Within r²SCAN on HSE06 geometries, Sn on Si's site next to interstitial Cu in alpha-quartz SiO2 (space group P3221) (charge 0, spin 1/2, about C1 symmetry, nucleus: O with 1 Si at 1.59 Å and 1 Sn at 1.97 Å, 1.97 Å from the atom with the most spin) (remark: this charge is never the stable one; in a test radical the isotropic part was over 25% off the all-electron value) is found to have an isotropic ¹⁷O hyperfine coupling a of -115 MHz and an axial ¹⁷O hyperfine coupling b (A∥ = a + 2b) of -23.3 MHz.

Within harmonic transition-state theory on RPBE//rev-vdW-DF2, the reaction Rh(CH2CHCHCH2)(Cp)* + O* → Rh(CH2CHCCH2)(Cp)* + OH* on Rh(111) precovered with 10.2 O per nm² (1.57 nm² cell) (remark: an adsorbate's ring lies on the surface, and has nearly left its metal; the barrier may be too high, as the path starts above the reactants' lowest state; may be too fast, as any rise to the separated fragments isn't counted) is found to have a log10 of the forward rate constant in s⁻¹ (200 °C, per site at unit coverages) of 9.2, a log10 of the forward rate constant in s⁻¹ (300 °C, per site at unit coverages) of 10.1 and a log10 of the forward rate constant in s⁻¹ (400 °C, per site at unit coverages) of 10.7.

Zr on Hf's site in HfO2 (space group Pca21) (charge -1, spin 1/2, about C1 symmetry, nucleus: Zr with 7 O at 2.10 to 2.29 Å, part of the defect and with the most spin) was studied in r²SCAN on HSE06 geometries (remark: not checked against measurements; the electron may be partly the host's own), where its quadrupole coupling eQVzz/h of ⁹¹Zr equals 31.1 MHz.

An In atom (neighbours O at 2.02, 2.11, 2.12, 2.17 and 2.18 Å; nearest metal Zn at 2.92 Å) in amorphous In-Ga-Zn oxide (In:Ga:Zn = 10:1:1) (defect-free, quenched sample 5) was studied in HSE06 ΔSCF on r²SCAN geometries (remark: not checked against measurements; a learned potential made the glass), where its core-level In 3d binding-energy shift (relative to its element's mean in the defect-free film) equals -0.04 eV.